First-principles data

Crystal  Space group  System  Functional  Remark  Result  measured
Al4 Co1 Ir2  R-3m  neutral native Al interstitial, 28-atom supercell, referenced to the pure elements  DFT-r2SCAN  -  E_f -0.37 eV  -
ScAuAg  I4mm  -  PET-OMat-S (machine-learned potential)  -  ΔH_f -0.60 eV atom⁻¹  -
Ga5AlN5As  P3m1  neutral Al interstitial, 48-atom cell, from the pure elements  OFR2  doubtful: it includes the strain energy of another functional's geometry  E_f 1.28 eV  -
Rh3 Ti5  P63/mcm  -  SCAN  -  density of states within about 0.4 eV of the Fermi energy 1.066 states/eV per atom  -
Mo1 O8 Ti1 V2  Immm  P atom occupying an O lattice site (next to 1 Mo, 1 Ti and 1 V), substitution level 1/24  DFT-r2SCAN  doubtful: the average over energy may be far from the value at the Fermi level itself, and can even change the other way  spin polarization near the Fermi level 87.76 %  -
Ta3Te2Se4  Cm  -  MACE-MPA-0 (machine-learned potential)  doubtful: it includes the strain energy of another functional's geometry  ΔH_f -0.65 eV atom⁻¹  -
Mo3Ag  Cmmm  (010) surface, 6.5 Å film  DFT-r2SCAN  -  specific surface energy 2.27 J m⁻²  -
As5 Ca8 S1  I-4  neutral Ca monovacancy (site 1 of 2), periodic cell with 28 atoms  DFT-HSE06  -  density of states within about 0.4 eV of the Fermi energy 0.001 states/eV per atom  -
In4 S5 Sc2 Te3  Pm  -  r2SCAN+D3(BJ)  -  ΔH_f -1.02 eV atom⁻¹  -
Fe2 Pb3 Rh8 Sn1 Zn2  I4/mmm  -  DFT-r2SCAN  -  computed band gap 0.00 eV  -
Ga3 Y1 (111) surface  Pm-3m  thickness t = 14.6 Å  r2SCAN+rVV10  -  computed band gap 0.00 eV  -
Au6 Hf1 Mg5 (100) surface  C2/m  thickness t = 7.0 Å  HISS  doubtful: it includes the strain energy of another functional's geometry  specific surface energy 0.90 J m⁻²  -
K2 O5 S2  P21/m  N atom occupying an O lattice site (site 1 of 3), substitution level 1/20  r2SCAN+D3(BJ)  -  total magnetic moment per cell 1 Bohr magnetons; largest local magnetic moment (spin contribution) 0.130 Bohr magnetons  -
Ba4 Hg1 O6 Zn1  Cc  -  DFT-r2SCAN  -  electron effective mass 0.51 m_0  -
Mg5 Pt3 (101) surface  I4/mcm  thickness t = 11.7 Å  HISS  doubtful: it includes the strain energy of another functional's geometry  specific surface energy 1.09 J m⁻²  -
Cd3 K1 Li1 O4  Cm  Hg atom occupying a Cd lattice site (site 2 of 3), 11.1% Hg doping  HSEsol+SOC  -  computed width of the largest electronic gap close to E_F 1.930 eV; computed HOMO-LUMO gap 1.930 eV  -
ScZnVO4  Imma  N substituting for O (next to 2 Sc, 1 V and 1 Zn), 1 in 16  DFT-r2SCAN  -  spin polarization near the Fermi level 99.87 %; total magnetic moment per cell 7 Bohr magnetons; largest local magnetic moment (spin contribution) 1.640 Bohr magnetons  -
Hf1 Pd4 Zn5 (110) surface  P4/mmm  thickness t = 8.7 Å  WC  doubtful: it includes the strain energy of another functional's geometry  specific surface energy 1.71 J m⁻²  -
Ge1 Sb2 Se2 Te2  R-3m  -  MACE-MPA-0 (machine-learned potential)  -  lowest q = 0 optical phonon frequency ν_opt (minus sign if imaginary) 18.21 cm⁻¹  -
Rh3 W1  P63/mmc  Cu atom occupying a W lattice site, substitution level 1/6  vdW-DF2  doubtful: it includes the strain energy of another functional's geometry  ΔE_sub 0.91 eV  -
ordered La2Br2.5Cl0.5 (010) surface  C2/m  thickness t = 8.0 Å  WC  doubtful: it includes the strain energy of another functional's geometry  specific surface energy 0.58 J m⁻²  -
carborundum  P42/mnm  -  GFN1-xTB (tight binding)  -  harmonic mean of the directional hole effective masses 1.253 m_0; G_VRH 108.5 GPa; VRH Young's modulus 274.2 GPa; elastic stiffness coefficient c11 343.9 GPa; elastic stiffness coefficient c12 99.65 GPa; elastic stiffness coefficient c13 112.8 GPa  SiC (4H, P63mc): hole mass = 1 m_e (300 K); SiC (hexagonal (α), P63mc): shear modulus = 168.3 GPa (293 K); SiC (phase not stated): Young's modulus = 430 GPa (bulk value)
double perovskite Ba2CaTeO6 (110) surface  -  thickness t = 11.8 Å  r2SCAN+SOC  doubtful: it includes the strain energy of another functional's geometry  specific surface energy 1.24 J m⁻²  -
Cu1 Nb1 Ru2  P4/mmm  -  DFT-r2SCAN  -  density of states within about 0.4 eV of the Fermi energy 0.866 states/eV per atom  -